La3Co2Si4 [C2/m] | r2SCAN | magnetization M 0.00 Bohr magnetons per atom
B<sub>2</sub>Dy<sub>5</sub>F<sub>9</sub>O<sub>6</sub> [C2/c] | r2SCAN | c-axis hole effective mass 2.4 mₑ | hole effective mass along the b axis 22 mₑ